First-principles data

According to WC, a Ba_K center in KBrF₄ (potassium tetrafluoridobromate(III)) in #140 (1 in 4) has a net magnetic moment of the simulation cell (spin only) of 1 Bohr magnetons and a max. atomic spin moment ms of 0.136 Bohr magnetons.
At the TASK level, intermetallic CoCu₆Al in #166 shows a N(E) within ~0.4 eV of EF of 0.364 states/eV per atom, a spin polarization near EF of -26.78 % and a max. atomic spin moment ms of 2.009 Bohr magnetons.
According to r2SCAN meta-GGA, the intermetallic Hf₃MoRu₂ (110) surface in #123 (4.5 Å film) has a specific surface energy of 2.25 J/m^2.
According to DFT (PBEsol), the intermetallic CaAuZn₃ (100) surface in #107 (8.1 Å film) has a specific surface energy of 0.97 J/m^2.
At the optPBE-vdW level, cadmium tin zinc telluride (CdSnZn₂Te₄) in #12 shows a N(E) within ~0.2 eV of EF of 0.172 states/eV per atom.
According to r2SCAN meta-GGA, Ti4VAl2C3 in R3m has a N(E) within ~0.4 eV of EF of 0.390 states/eV per atom.
According to r2SCAN meta-GGA, a Ga_Ir× center in intermetallic Mn₂IrCo₃Ga₂ in #115 (32-atom cell) has a mean outward NN displacement Δr around the defect of 0.040 Å and a maximum displacement of a host atom from its unrelaxed position of 0.057 Å.
At the PBEsol+DMFT level, a Co_Sn× center in intermetallic La₅CoSn in #123 (28-atom cell) shows a largest long-lived d-shell local moment in the paramagnetic state of 1.181 Bohr magnetons and a largest instantaneous d-shell magnetic moment of 1.771 Bohr magnetons.